First-principles data

1. tetragonal TiRuO4 (P-421m, No. 113), V_Ru^{0} defect, supercell of 24 atoms: revTPSS (remark: doubtful: the average over energy may be far from the value at the Fermi level itself, and can even change the other way) density of states within about 0.4 eV of the Fermi level 0.493 states/eV per atom
2. tetragonal Sr2TiRuO6 (I4/m, No. 87): LDA density of states within about 0.4 eV of the Fermi level 0.462 states/eV per atom, spin polarisation near the Fermi level -5.17 %, largest spin moment on one atom 0.359 μB
3. monoclinic HfTa4C5 (C2/m, No. 12), H_i^{0} defect, supercell of 30 atoms: PBEsol density of states within about 0.4 eV of the Fermi level 0.276 states/eV per atom
4. trigonal Nb2N (P-3m1, No. 164): PBEsol density of states within about 0.4 eV of the Fermi level 0.459 states/eV per atom
5. RhCo (R-3m), neutral Co vacancy, 32-atom cell: r2SCAN density of states within about 0.4 eV of the Fermi level 1.031 states/eV per atom, spin polarisation near the Fermi level -56.83 %, net spin moment of the cell 41.77 μB, largest spin moment on one atom 2.180 μB
6. ZrTi4N5 (Immm), O substituting for N (site 1 of 3), 10% O: r2SCAN density of states within about 0.4 eV of the Fermi level 0.401 states/eV per atom
7. tetragonal CuAl3 (P4/mmm, No. 123): LDA density of states within about 0.4 eV of the Fermi level 0.346 states/eV per atom
8. CdGeN2 (P3m1), under +1% of biaxial strain in the (0001) plane (on the ordered crystal's own axes): AM05 (remark: doubtful) density of states within about 0.4 eV of the Fermi level 0.136 states/eV per atom